Calculated properties

## thermal ALD of W on W(110) from WOCl4, then Si2H6, doses: 10 Pa for 2 s then 100 Pa for 10 s, with 5 s purges
a mean-field microkinetic model on optB88-vdW//rev-vdW-DF2 (worse than guessing on published processes) results
remark: this model missed its lab check; some by-products' volatility is assumed; no growth of W; that may be false, as this functional puts deposition too far uphill
net W growth per cycle (100 °C): 0.052 atoms/nm²